DFT results

Q: What does the study of doping limits (r²SCAN+rVV10, against HSE06's band edges) give for tetragonal ordered Cd0.25Zn0.75SnN2 (space group P-4)?
A: The p-type dopability limit above the valence band edge is 1.47 eV and the n-type Fermi-level limit below E_C is -1.58 eV.

Q: What does the study of doping limits (r²SCAN+rVV10, against HSE06's band edges) give for alpha-SrHfSe3?
A: The p-type dopability limit above the valence band edge is -0.82 eV and the n-type Fermi-level limit below E_C is -0.77 eV.